According to PBE+D3, the Pd-Zr-In compound Pd2ZrIn [Fm-3m] has a formation energy of -0.72 eV atom⁻¹. When Na2WO4 (Fd-3m) is measured, the static permittivity is 5.7 (ceramic, microwave frequency, cold sintered, optimized sintering and heat treatment). According to revPBE, Na2WO4 [Fd-3m] has a static k value of 7.1. As measured, Ca3Cr2Si3O12 (Ia-3d) has a formation enthalpy of -6034.6 kJ/mol (uvarovite, 298 K). At the MS2 level, Ca3Cr2Si3O12 [Ia-3d] shows a formation energy of -2.92 eV atom⁻¹. According to r2SCAN+rVV10, copper(II) aluminate spinel has a cohesion energy of 5.86 eV atom⁻¹. According to hybrid DFT (HSE06), diantimony pentoxide [C2/c] has a computed minimum direct band gap of 2.44 eV. In experiments on MgAl2O4 (Fd-3m), the longitudinal speed of sound is 9.93 km/s (spinel), the transverse speed of sound is 5.471 km/s (spinel, single crystal, 298 K, Hill average from single-crystal elastic constants, ultrasonic pulse) and the Debye temperature is 850 K (spinel, single crystal). According to r2SCAN+D4, normal spinel magnesium aluminum oxide has a longitudinal sound speed of 9.81 km/s, a transverse sound velocity vt of 5.46 km/s and a characteristic Debye temperature Θ of 846 K. Measurements on PdSe (B34, P42/m) find a band gap of 0.2 eV (polycrystal, thermal gap, n-type). At the r2SCANh level, palladium monoselenide [P42/mbc] (at the r2SCAN geometry) shows a computed Eg of 0.82 eV. In experiments on TiCo (Pm-3m), a = 2.994 Å (cubic). At the vdW-DF-cx level, CsCl-type TiCo shows a unit cell dimension a of 2.945 angstrom.